DFT results

formula & space group & functional & result \\
\hline
CaAg2Ga & R-3m & GGA-PBEsol & atomic volume 21 Å^3/atom \\
Ga2AlBP4 & Amm2 & GGA-PBEsol & wavenumber of the lowest-lying optical phonon at the Brillouin zone centre (negative if imaginary) 81.99 cm⁻¹ \\